DFT results

Calculations on a free-standing (100) film of 6 cation layers cut from polar orthorhombic (Pca21) Hf0.5Zr0.5O2 (polar axis c, Hf and Zr in alternate planes, with 2 HF taken up on each face per 26 Å² cell) with HSE06 on r2SCAN+rVV10 geometries (remark: not checked against measurements; sensitive to the arrangement of H; the k-mesh can miss a band edge) yield an ionisation energy EI on the P+ side of 8.41 eV, an ionization potential of the negatively polarized surface of 8.61 eV, an E_vac − E_CBM at the positive polar face of 2.76 eV, an electron affinity χ of the negatively poled surface of 2.97 eV and a computed Eg (counting any surface states) of 5.64 eV.

Calculations on a free-standing (101) slab of polar orthorhombic (Pca21) HfO2 with 8 cation layers (bulk P along [001], 2 surface oxygen per face per 36 Å² cell replaced, each by 2 fluorine atoms) with one-shot HSE06 on r2SCAN+rVV10 orbitals and geometries (remark: this method missed its lab check; it may have no barrier to the lower form; only metastable; the k-mesh can miss a band edge) yield a depth of the bulk valence band maximum below the vacuum level of the positive polar face of 9.13 eV and a bulk-referenced ionization potential of the negatively polarized surface of 10.77 eV.

With r2SCAN+rVV10, we obtain for a free-standing (112) film of 10 cation layers cut from tetragonal (P42/nmc) ZrO2 (indexed on a 3.6 × 3.6 × 5.2 Å cell, bare) (remark: the same calculation in HSE06 missed its lab check; the k-mesh can miss a band edge) a depth of the bulk valence band maximum below the average of the two surface vacuum levels of 7.04 eV.